{"formula": "tetragonal Sr2GaSbO6", "sg": "I4/m", "xc": "DFT-r2SCAN", "enthalpy of formation [eV/atom]": -2.47}
{"formula": "monoclinic MnRe2O8", "sg": "C2/m", "xc": "r2SCAN+U+rVV10", "E_exfol [meV/Å^2]": 26.7, "E_exfol/atom [meV/atom]": 72, "depth of the monolayer valence band maximum below the vacuum level [eV]": 7.63}
{"formula": "orthorhombic BiPS4", "sg": "Ibca", "case": "(112) slab, outermost layer S, subsurface S, half a plane of S and 2 S, from the bulk band edges", "xc": "r2SCAN+rVV10", "E_vac − E_CBM [eV]": 4.70}
{"formula": "α-Al4SiC4", "case": "magnesium replacing aluminum, Wyckoff position 2b at (1/3, 2/3, 0.3), growth conditions that minimize the defect formation energy", "xc": "r2SCAN with HSE06 band edges", "remark": "further charges may be stable", "defect formation energy ΔHD,q (q = -1, EF = EV) [eV]": 1.17}